DFT results

Formula  Space group  System  Functional  Remark  Result
β-gallium oxide  C2/m, No. 12  Te on the O site, O site type: 4 × Ga at mean 2.01 Å, spin polarization 0 μB at q = +6 and 1 μB at q = +5, metastable minimum used for q = +5  DD-r2SCAN  it has rearranged away from the named sites; the same atoms are lower as another defect; one charge is never the lowest (negative U); an unsure charge correction; from an extrapolated curve; such values missed their lab check  lattice relaxation energy in charge state +5, starting from the relaxed structure of charge state +6 1.90 eV
COS adsorbed on bare CoSi2(111), ending in a Si-Co-Si trilayer  -  coverage 0.91 per nm², reacted: split into CO (on Co) and S (on Co and Si), 1 S-C bond opened  r2SCAN+rVV10  not checked against measurements; other products may be lower  reaction energy for chemisorption from the gas, with reaction at the surface (negative = exothermic) -2.66 eV
hexagonal boron nitride  -  Zr on the B site  DD-RSH-CAM  this method missed its lab check  upper limit of the stable charge-state range 1 e; lowest thermodynamically stable charge state -2 e
amorphous indium gallium zinc oxide with an atomic ratio of In:Ga:Zn = 10:1:1  -  O atom (neighbours Zn at 1.98 Å (which has 4 O), In at 2.17 Å (5 O), In at 2.19 Å (5 O), In at 2.47 Å (6 O); 2.48 Å from the defect) at interstitial H (charge 0; as H on metal; nearest metals Zn at 1.7 Å, In at 2.2 Å, In at 2.8 Å, In at 3.0 Å and Ga at 3.2 Å)  LAK on r2SCAN geometries  a learned potential made the glass; the structure isn't a minimum in HSE06; this form is never the stable one in HSE06  Ns↑ − Ns↓ in the atom's PAW sphere 0.004 electrons; p-electron spin moment of the atom within its PAW sphere 0.104 electrons
aqueous cleavage of the Si-O bond of Si(OH)3-OH by H2O2 (keeping its O-O bond)  -  3 extra explicit H2O, [etchant] = 1 M, associative pathway  DLPNO-CCSD(T)/CBS//B3LYP-D4 plus ωB97M-V/SMD solvation  this method missed its lab check  ΔG of the reactant complex vs. separated reactants (25 °C) 20.7 kJ mol⁻¹; ΔG(INT1, adduct) at 25 °C relative to separated reactants 84.4 kJ mol⁻¹; ΔG of the second intermediate vs. separated reactants (adduct, 25 °C) 67.5 kJ mol⁻¹; free energy of adduct intermediate IM3 with respect to the isolated reactants at 25 °C 65.8 kJ mol⁻¹; free energy at 25 °C of the third activated complex (cleavage of the Si-O bond) with the separated reactants taken as zero 70.0 kJ mol⁻¹; relative free energy of the product complex (PC) at 25 °C, with the sum of the isolated reactants set to zero 31.6 kJ mol⁻¹
hydroxylated (101) surface of α-cristobalite SiO₂, 4.9 OH nm⁻², all single silanols  -  reaction O-H* + Mo(NtBu)2(NMe2)2 → O-Mo(NtBu)(NHtBu)(NMe2)2* (addition across a double bond), 1.63 nm² surface cell  r2SCAN+rVV10  -  q_Bader of the reacting O atom at the TS -1.54 e; q_Bader of the reacting H atom at the TS 0.57 e; q_Bader of the reacting Mo atom at the TS 2.31 e; q_Bader of the reacting N atom at the TS -1.21 e
ReNbSi  Ima2, No. 46  r²SCAN meta-GGA geometry, axes labelled b, a, c from longest to shortest  PBEsol + Boltzmann transport with a constant relaxation time  the same calculation in r2SCAN missed its lab check on Hall coefficients for a constant mean free path; the mean Hall coefficient's sign depends on the scattering that is assumed  ordinary RH (B ∥ a, B → 0, 295 K) 5.62 ×10⁻¹⁰ m³/C; ordinary Hall effect (OHE) coefficient in a weak b-axis magnetic field at 295 K (negative for electrons) -12.8 ×10⁻¹⁰ m³/C; RH (ordinary, B → 0, B ∥ c, T = 295 K, negative if electron-like) 0.019 ×10⁻¹⁰ m³/C; low-field ordinary Hall constant at 295 K, averaged over field directions (positive if hole-like) -2.38 ×10⁻¹⁰ m³/C
the aqueous equilibrium [Zn(H2O)6]²⁺ + C6H4NO2⁻ ⇌ [Zn(C6H4NO2)(H2O)4]⁺ + 2 H2O  -  ligand, in any protonation state: picolinate  DLPNO-CCSD(T)/CBS//B3LYP-D4 plus ωB97M-V/SMD solvation with no outer waters  the same calculation in ωB97M-V/SMD missed its lab check; the method's mean absolute error on like measurements is 9.5 log units  decadic logarithm of the complexation constant at 25 °C 12.7
beta-silicon nitride  P6₃/m, No. 176  vacancy–Ti complex (V(N)–Ti(Si)), charge -3, spin 1, on the N site with 3 Si at a mean 1.74 Å, about Cs symmetry, nucleus: Si with 3 N at 1.79 to 1.84 Å and 1 Ti at 2.48 Å, 2.48 Å from the atom with the most spin, mean of 2 alike  DD-PBE0 on HSE06 geometries  the ground state is unsure  spin-up minus spin-down electron count in the atom's Voronoi cell 0.107 electrons
SiH₃Cl(ads) → SiH₃(ads) + Cl(ads) on CoSi(100) with mixed Co/Si termination  -  -  rev-vdW-DF2  it probably has a faster way to split  Si-Cl separation at the saddle point for the dissociating bond 2.86 Å; magnitude of the imaginary frequency at the transition state in the rigid-slab approximation 31 1/cm; net adsorbate charge at the transition state from Bader analysis -0.39 e; change in forward activation energy on including zero-point energy -0.02 eV
short-circuited TiN(001)/wurtzite Al₀.₆₇Sc₀.₃₃N(0001)/TiN(001) capacitor  -  8-cation-layer film, minority cations ordered in zigzag chains, NaCl-type TiN electrodes strained to the film's lattice, monodomain, sharp interfaces  PBEsol with a finer k-mesh on r2SCAN+rVV10 geometries  the same calculation in r2SCAN+rVV10 missed its lab check; the electrode is strained by up to 5.6%; a band edge is near the Fermi level in r2SCAN+rVV10, so carriers may spill into the film; includes any change in the interface's bonding  change in electron barrier height on polarisation reversal (pointing away from the electrode minus towards it) 0.90 eV
antipolar orthorhombic (Pbca) ZrO2 with Y on 3.12% of the cation sites and Ta on 3.12% of the cation sites  -  stress-free, one quasi-random Zr30YTaO64 cell  r2SCAN+rVV10  -  effective number of nearest neighbors of O 3.4; d_mean(O), bond length 2.145 Å
hexagonal La2O3  P-3m1  interstitial W  DFT-HSE06  a lower state may be missing; spin-orbit coupling matters here, and is left out; less sure for a partly filled d or f shell; r2SCAN misplaces the host's 4f levels; the host's gap may be too narrow; this method missed its lab check  (2+/4+) defect level above the top of the valence band 3.00 eV; (2+/4+) defect level below the bottom of the conduction band 2.27 eV; (+/2+) defect level above the top of the valence band 3.45 eV; (+/2+) defect level below the bottom of the conduction band 1.83 eV; (0/+) defect level above the top of the valence band 4.09 eV; (0/+) defect level below the bottom of the conduction band 1.18 eV
an isolated pair of neutral S and Xe atoms  -  lowest electronic state found  scalar-relativistic r2SCAN  -  HOMO energy at 0.25 Å -1.96 eV; HOMO energy at 0.3 Å -3.66 eV; HOMO energy at 0.35 Å -2.71 eV; HOMO energy at 0.4 Å -2.94 eV; HOMO energy at 0.45 Å -3.05 eV; HOMO energy at 0.5 Å -3.11 eV
gallium-doped wurtzite Al₀.₇₅Sc₀.₂₅N (16.7% of cation sites)  -  (0001) film, +1% biaxial strain, one Al₂₈Sc₁₂Ga₈N₄₈ SQS, single-domain  DFT-r2SCAN  the same calculation in r2SCAN+rVV10 missed its lab check  effective thin-film piezoelectric coefficient d33,f (substrate-clamped, along the surface normal) 9.36 pm/V
amorphous InGaZnO4 of low density (5.53 g/cm³)  -  Ga atom (neighbours O at 1.81, 1.84, 1.86 and 1.87 Å; nearest metal Zn at 2.88 Å), defect-free, quenched sample 4  LAK ΔSCF on r2SCAN geometries  not checked against measurements; a learned potential made the glass  Ga 2p binding energy relative to the average for gallium in the defect-free film -0.36 eV
B-tantalum pentoxide  -  Mn on the Ta site  DFT-r2SCAN  -  no. of unpaired e⁻ (charge +2) 0.0; no. of unpaired e⁻ (charge +1) 3; no. of unpaired e⁻ (charge 0) 2; no. of unpaired e⁻ (charge -1) 3; no. of unpaired e⁻ (charge -2) 4; no. of unpaired e⁻ (charge -3) 5
thermal ALD of Rh on Rh(111) from Rh(CH2CHCHCH2)Cp, then H2  -  doses: 10 Pa for 2 s then 100 Pa for 10 s, with 5 s purges  a mean-field microkinetic model on rev-vdW-DF2 (worse than guessing on published processes)  this model missed its lab check; the precursor already loosens a ligand as it lands; the model has no sink for the precursor's carbon, so any that stays limits growth; no growth of Rh; that may be false, as this functional puts deposition too far uphill; not yet steady  net growth per cycle (GPC) of Rh at 100 °C 0.00 atoms/nm²
gaseous RuS2⁻  -  quartet, anion of: ruthenium disulfide  ωB97X-D3(BJ)  a ground state's spin is unsure  Hirshfeld atomic charge of Ru 0.07 e; net charge on each S atom from Hirshfeld population analysis -0.54 e; Hirshfeld spin population on the Ru atom 2.31; Hirshfeld spin density on each sulfur atom 0.35
clean (110) surface of molybdenum  -  reaction Mo(CO)6 → Mo(CO)5* + CO* at a full inhibitor layer of HCOOH (bound by HCOOH → CHO2* + ½ H2; 7.2 per nm²), less one molecule per cell,, 1.54 nm² supercell  rev-vdW-DF2//r2SCAN+rVV10  not checked against measurements; the inhibitors move aside, over an unknown barrier  reaction energy to the adsorbed products, relative to the separated reactants -1.00 eV
freestanding Hf₀.₅Zr₀.₅O₂ membrane with (001) faces and 2 cation layers, derived from the polar oIII polymorph (Pca2_1)  -  polarization along the c axis, alternating Hf/Zr layers, coverage of 2 H₂O per 26 Å² on each surface  one-shot HSE06 on r2SCAN+rVV10 orbitals and geometries  not checked against measurements; includes the effect of the field from its faces' net charge; it may have no barrier to the lower form; only metastable  surface excess energy per unit area relative to the parent crystal and gaseous H₂O at 0 K, averaged over both sides 0.042 J/m2; E_rel w.r.t. monoclinic P21/c bulk and H₂O(g) at 0 K 101.7 meV per cation
reaction Ru(PhEt)(chd)* → Ru(cyclo[CH2CHCHCHCHCH])(PhEt)* + H* on Ru(0001) precovered with 5.0 O per nm²  -  1.59 nm² cell, PhEt: ethylbenzene, chd: 1,3-cyclohexadiene  harmonic transition-state theory on RPBE//rev-vdW-DF2  any barrier to entering the layer is left out; may be too fast, as any rise to the separated fragments isn't counted  log10 γ (reaction probability per gas-phase collision with the surface, no blocking by the layer, 300 °C) -18.6
pristine copper (111) substrate  -  surface Cu atom (bonded to 9 Cu, and to Br of the adsorbate; level with the adsorbate-free surface's top heavy atom; one of 3 alike) beside reacted HBr (split into Br (on Cu) and H (on Cu)), θ = 1.14 nm⁻²  PBEsol ΔSCF on r2SCAN+rVV10 geometries  other products may be lower  Cu 2p3/2 core-level binding energy relative to EF (calibrated against one experimental peak) 932.61 eV; Cu 2p3/2 CLS relative to the substrate component -0.20 eV
SiBr₂CH₃ on Si-terminated tetragonal WSi₂(112)  -  -  rev-vdW-DF2  this method missed its lab check; some starts fell apart, so it may be short-lived  E_form using CH₄, SiH₄, HBr and H₂ gases as references -2.67 eV